Calculated properties

## triclinic C$_{14}$H$_{20}$N$_{6}$NiS$_{4}$ (P-1)
r2SCAN + spin-orbit coupling results
valence spin splitting: 0.00 meV
valence spin splitting coefficient α: 0.00 eV Å
conduction spin splitting: 0.00 meV
conduction spin splitting coefficient α: 0.00 eV Å

## tetragonal intermetallic NiIr$_{3}$ (I4/mmm)
r2SCAN meta-GGA results
magnetisation: 0.39 T
spin polarisation at Fermi level: -3 %

## tetragonal intermetallic Rh$_{5}$Cu (P4/mmm)
r2SCAN meta-GGA results
states at the Fermi level per eV per atom of its element (Rh 4d): 1.36
states at the Fermi level per eV per atom of its element (Cu 3d): 0.39

## tetragonal yttrium cobalt phosphide Y$_{2}$Co$_{3}$P$_{4}$ (P-4m2)
r2SCAN meta-GGA results
nearest neighbours (Co–P): 2.19 Å
nearest neighbours (Y–Co): 2.89 Å

## hexagonal intermetallic CaEu$_{2}$Ag$_{3}$Pb$_{3}$ (P-6m2)
r2SCAN meta-GGA results
states at the Fermi level: 0.52 per eV per atom

## tetragonal lanthanum rhodium silicide LaRh$_{2}$Si$_{2}$ (I4/mmm)
r2SCAN meta-GGA results
shear modulus: 82.8 GPa
Young's modulus: 205 GPa
Poisson ratio: 0.24
density: 7.55 g/cm³
hydrostatic bulk modulus: 125 GPa
universal anisotropy index: 0.76

## orthorhombic intermetallic Ti$_{2}$RhIr (Cmmm)
r2SCAN meta-GGA results
interband ε2 (3 eV): 23
interband ε2 (5 eV): 13

## tetragonal rhodium copper antimonide Rh$_{4}$Cu$_{3}$Sb (I4/mmm)
r2SCAN meta-GGA results
bulk modulus: 207 GPa